bare InAs(110), In atom (in C2H6In; bonded to 2 C, and to As of the surface) of the adsorbed product of the step InMe3 → InMe2* + Me*, coverage 0.64 per nm² by r2SCAN+rVV10 (remark: the product may have lower forms) => indium–carbon bond length 2.17 Å, adsorbate–surface In–As bond length 2.61 Å, height above the topmost non-hydrogen atom of the adsorbate-free surface 1.2 Å